{"compound": "bare Ni(111)", "system": "ordered monolayer of the sulfonic acid C6H6O3S (R-SO3H → RSO3* + ½ H2, R = phenyl), 3.21 molecules per nm², 1 per cell", "method": "optB88-vdW on rev-vdW-DF2 geometries", "remark": "not checked against measurements; uncertain by about 0.2 μB", "spin moment of the ferromagnetic slab after coating minus that before [μB per molecule]": 0.2}
{"compound": "bare Co(0001) substrate", "system": "ordered monolayer of the sulfonic acid C6H6O3S (R-SO3H → RSO3* + ½ H2, R = phenyl), 4.76 molecules per nm², 2 per cell", "method": "rev-vdW-DF2", "remark": "not checked against measurements; uncertain by about 0.2 μB", "spin moment of the ferromagnetic slab after coating minus that before [μB per molecule]": -0.1}